GaN, Fe substituting for Ga, charge -1, spin 2, about Cs symmetry, nucleus: Ga with 4 N at 1.90 to 1.96 Å, 3.18 Å from the atom with the most spin, mean of 2 alike | HSE (remark: the isotropic part lacks core polarization) | principal value of A(⁶⁹Ga) closest to zero 3.00 MHz | ⁶⁹Ga A-tensor eigenvalue of intermediate magnitude 3.79 MHz | gallium-69 hyperfine parameter along the principal axis of strongest coupling 4.86 MHz